Computed values

[r²SCAN] LiErW2O8 [P2/c]: specific heat capacity at constant volume cV (T = 298 K) = 0.330 J/(g K)
[r²SCAN] Ga2GeS [I-42d]: specific heat capacity at constant volume cV (T = 298 K) = 0.377 J/(g K)
[r²SCAN+U] NiU3O10 [P-1]: specific heat capacity at constant volume cV (T = 298 K) = 0.299 J/(g K)
[r²SCAN+rVV10] Ge3AsP2 [C2/m]: specific heat capacity at constant volume cV (T = 298 K) = 0.378 J/(g K)
[r²SCAN+rVV10] half-Heusler LiMgBi [F-43m]: specific heat capacity at constant volume cV (T = 298 K) = 0.289 J/(g K)
[r²SCAN] CaP2S6 [C2/c]: specific heat capacity at constant volume cV (T = 298 K) = 0.648 J/(g K)
[r²SCAN] YScO3 [R-3]: specific heat capacity at constant volume cV (T = 298 K) = 0.542 J/(g K)
[r²SCAN+U] CrV2MoO6 [R3]: specific heat capacity at constant volume cV (T = 298 K) = 0.536 J/(g K)
[r²SCAN+rVV10] LiSrBi [Pnma]: specific heat capacity at constant volume cV (T = 298 K) = 0.232 J/(g K)
[r²SCAN] Pb2Sb2O7 [Ima2]: specific heat capacity at constant volume cV (T = 298 K) = 0.284 J/(g K)
[r²SCAN+rVV10] BaSrCa2Se4 [P2/m]: specific heat capacity at constant volume cV (T = 298 K) = 0.310 J/(g K)
[r²SCAN+rVV10] BaAu2SnS4 [I222]: specific heat capacity at constant volume cV (T = 298 K) = 0.238 J/(g K)